Experiment gives AlN (P63mc) an electron affinity of 1.9 eV. Calculations on the (10-10) surface of wurtzite AlN (space group P63mc) (10.8 Å film) with r²SCAN yield an electron affinity (EA) of 2.64 eV.